Calculated properties

formula	symmetry	case	functional	remark	result
NiPtFe2N	P4/mmm, tetragonal	ruthenium incorporated on the iron sublattice, 1/12 substitution	GGA-PBEsol	-	density of states within about 0.4 eV of the Fermi level 0.915 states/eV per atom; spin polarisation near the Fermi level -41.37 %; net spin moment of the cell 33.2 μB; largest spin moment on one atom 2.458 μB
BiHfMg	I4/mmm, tetragonal	-	r²SCAN	-	density of states within about 0.4 eV of the Fermi level 0.413 states/eV per atom
CdY2Ge2	P4/mbm, tetragonal	gallium incorporated on the germanium sublattice, 1/12 substitution	r²SCAN	-	density of states within about 0.4 eV of the Fermi level 0.309 states/eV per atom
InBi	P4/nmm	P substituting for Bi, 1 in 16	TM	-	density of states within about 0.4 eV of the Fermi level 0.340 states/eV per atom
ZrCu2Si2	Fmmm	-	SCAN	-	density of states within about 0.4 eV of the Fermi level 0.235 states/eV per atom
Ga3AuPd2Mg3	P-62m, hexagonal	neutral magnesium-on-palladium antisite, supercell of 27 atoms	HSE	doubtful	density of states within about 0.4 eV of the Fermi level 0.244 states/eV per atom
RuBa3N3	P6_3/m, hexagonal	neutral missing nitrogen atom, supercell of 28 atoms	SOGGA	-	density of states within about 0.4 eV of the Fermi level 0.691 states/eV per atom
Al3Ti	I4/mmm, tetragonal	gold incorporated on the aluminum sublattice (site 5 of 5), 4.17% Au-doped	optB88-vdW	-	density of states within about 0.4 eV of the Fermi level 0.444 states/eV per atom